Simulation summary

[PBEsol ΔSCF on r2SCAN+rVV10 geometries] Mo(110) (clean surface), Cl atom (in ClMo; bonded to Mo) of reacted MoCl5 (split into ClMo (on Mo) and 4 × Cl (on Mo)), adsorbate coverage of 0.89 per nm² (remark: its lab check passed, but had no case like this; other products may be lower; a charge-transfer final state, so the main line may lie higher): Cl 2p3/2 binding energy (referenced to the Fermi level, calibrated to one measured line) = 197.98 eV